Computed values

a-Al2O3 (7.2 OH/nm²), Al atom (bonded to 3 C, and to O of the surface) of intact adsorbed AlEt3, surface concentration Γ = 0.90 nm⁻²; PBEsol ΔSCF on r²SCAN+rVV10 geometries (remark: not checked against measurements; one small patch, and a learned potential made the glass; the surface is metastable, as it has a lower form); ΔBE(Al 2p3/2) relative to Al bound to 3 C in TEAl vapor: -2.11 eV